DFT results

With DD-PBE0 on HSE06 geometries, we obtain for a defect pair of a missing nitrogen atom and substitutional scandium on the gallium site in gallium mononitride (GaN) (charge +2, spin 1/2, about Cs symmetry, nucleus: Ga with 3 N at 1.88 to 1.89 Å, 3.35 Å from the atom with the most spin) a ⁶⁹Ga nuclear quadrupole coupling eQV_zz/h of 91.2 MHz and a Voronoi atomic spin population ρ of 0.117 electrons.